Simulation summary

| formula | space group | case | theory | remark | result |
|---|---|---|---|---|---|
| Ti | P6$_3$/mmc | C bound to a monovacancy, C coordinated by 6 Ti, vacancy formation energy included, C referenced to diamond | r2SCAN meta-GGA | not checked against measurements; a site further from the vacancy may bind it more | solution energy E$_{sol}$ excluding zero-point energy 0.40 eV |
| Cl2 adsorbed on amorphous Al2O3 with 7.2 OH per nm² | - | coverage 0.90 per nm², intact | ωB97M-V//r2SCAN+rVV10 | not checked against measurements; one small patch, and a learned potential made the glass; the surface is metastable, as it has a lower form | energy of adsorption, negative when adsorption is favorable -0.43 eV |
| PhSH adsorbed on TiN(111), with a full layer of O in the places of the next N | - | coverage 1.08 × 10¹⁴ cm⁻², molecular state | rev-vdW-DF2 | not checked against measurements; an idealized termination | energy of adsorption, negative when adsorption is favorable -0.59 eV |
| amorphous SiO2 with 4.1 OH per nm² | - | O atom (in a molecule with no bond to the surface; bonded to H and O; donating an H bond to O; one of 2 alike) of intact adsorbed H2O2, coverage 0.69 per nm² | PBEsol ΔSCF on r2SCAN+rVV10 geometries | its lab check passed, but had no case like this; one small patch, and a learned potential made the glass; the surface is metastable, as it has a lower form; less sure, as electrons probably drifted into a level that the hole pulls down | O 1s binding energy (referenced to the vacuum level of the adsorbate-free surface, calibrated to one measured line) 539.99 eV; E$_B$(O 1s) − E$_B$(substrate O 1s) 1.83 eV |
| zinc-blende InP | - | H$_\text{i}$–H$_\text{i}$ pair, minimum-energy configuration at every charge state | DD-r2SCAN | - | lowest principal elastic dipole moment at charge 0 (positive sign: defect expands the lattice) 2.0 eV; second-largest principal component of the elastic dipole tensor for charge state 0 (positive if the defect expands the lattice) 2.8 eV; P$_1$ in the 0 charge state (elastic dipole principal values ordered P$_1$ ≥ P$_2$ ≥ P$_3$, positive for dilatation of the crystal) 2.8 eV |
| reaction Mo((CH3)3CN)2(N(CH3)2)2* → Mo((CH3)3CN)(N(CH3)2)2* + (CH3)3CN* on Mo(110) precovered with 1.7 N(CH3)2 per nm² | - | simulation cell of 1.75 nm² in the surface plane | harmonic transition-state theory on RPBE//rev-vdW-DF2 | may be too fast, as any rise to the separated fragments isn't counted; the reactant is unbound in this method, so this means little | log₁₀ of the forward rate constant k$_f$ (s⁻¹) at 200 °C 8.6; log₁₀ of the forward rate constant k$_f$ (s⁻¹) at 300 °C 9.4; log₁₀ of the forward rate constant k$_f$ (s⁻¹) at 400 °C 10.0 |
| gas-phase dissociation Ta(O)H(OiPr)2⁺ (rearranged) → TaH(OiPr)2 + O⁺ | - | - | ωB97M-V//ωB97X-D3(BJ) | not checked against measurements; a ground state's spin is unsure | dissociation energy D_0 14.92 eV |
| antipolar orthorhombic Pbca HfO$_2$ with cation fractions of 6.25% lutetium and 6.25% tantalum | - | zero stress, one Hf$_{28}$Lu$_2$Ta$_2$O$_{64}$ special quasirandom structure (SQS) | r2SCAN+rVV10 | - | effective coordination number of O 3.4; mean bond length at O sites 2.129 Å |
| reaction Hf(N(CH3)2)2(NH2)* → Hf(N(CH3)2)(NH2)* + N(CH3)2* on Hf/N-terminated HfN(100) | - | - | harmonic transition-state theory on optB88-vdW//rev-vdW-DF2 | the same calculation in rev-vdW-DF2 missed its lab check on barriers; the program warned about an electronic state | log₁₀ of the forward rate constant k$_f$ (s⁻¹) at 200 °C 5.4; log₁₀ of the forward rate constant k$_f$ (s⁻¹) at 300 °C 6.8; log₁₀ of the forward rate constant k$_f$ (s⁻¹) at 400 °C 7.7; 300 °C reverse rate constant per site at unit coverages, log10(k/s⁻¹) 5.7 |
| pristine W(110) | - | O atom (in C8H10O2Ru; bonded to C, and to W of the surface) of reacted tricarbonyl(2,3-dimethylbutadiene)ruthenium (split into C8H10O2Ru (on W) and CO (on W)), surface coverage 0.88 nm⁻² | r2SCAN ΔSCF on r2SCAN+rVV10 geometries | its lab check passed, but had no case like this; other products may be lower | E$_B$(O 1s) (E$_F$ = 0, calibrated to one experimental line) 530.80 eV |
| H⁺ dissociation from C$_6$H$_6$NO$_2$⁺ (the conjugate acid of C$_6$H$_5$NO$_2$) in aqueous medium | - | ligand, in any protonation state: picolinate | PBE0-D3(BJ)/SMD//B3LYP-D4 with 12 explicit outer waters | the method's mean absolute error on like measurements is 1.6 log units | −log₁₀ K$_a$ (T = 25 °C) 0.0 |
| dicobalt hexacarbonyl tert-butylacetylene adsorbed on Si(111), with one CH3 on each top Si atom | - | coverage 0.87 × 10¹⁴ cm⁻², molecular state | r2SCAN+rVV10 | - | Q$_{Bader}$(adsorbate), net -0.03 e; ΔE$_{vac}$ on adsorption 0.25 eV |
| aqueous species In(NH$_3$)$_4$(H$_2$O)$_2$³⁺ | - | octahedral structure, 2S + 1 = 1 | ωB97M-V/SMD//B3LYP-D4 with no outer waters | - | In IAO atomic charge 1.65 e; mean IAO charge per ammine ligand 0.25 e; average H2O ligand charge (IAO) 0.17 e; partial charge on the most positive H atom from intrinsic atomic orbital analysis 0.438 e |
| SiCl3 adsorbed on Ni-terminated δ-Ni2Si(100) (axes b < a < c) | - | - | rev-vdW-DF2 | - | d$_{min}$(Si–Ni), adsorbate Si to surface Ni 2.19 Å; d$_{min}$(Cl–Ni), adsorbate Cl to surface Ni 2.31 Å; r$_{max}$(Cl–Si), adsorbate-internal bonds 2.19 Å |
| adsorbed C$_2$H$_4$ on bare Ir(111) | - | coverage 0.98 × 10¹⁴ cm⁻², molecular state | rev-vdW-DF2 | - | d$_{min}$(C_ads-Ir_surf) 2.15 Å |
| amorphous TiO$_2$ surface with an OH density of 4.1 nm⁻² | - | reaction O-H* + Mo(PhEt)2 → O-Mo(PhEt)(PhEt·H)* (Mo(PhEt)2 = bis(ethylbenzene)molybdenum), 1.46 nm² supercell, gas pressure 10 Pa | transition-state theory on r2SCAN+rVV10 | this method missed its lab check on sticking probabilities; a lower path may exist; a spin crossing wasn't calculated; a structure isn't fully relaxed; its electronic state is in doubt; one patch of a glass that a learned potential made; the path was followed in a higher electronic state | log10 of the reverse rate constant in s⁻¹ at 250 °C 3.3 |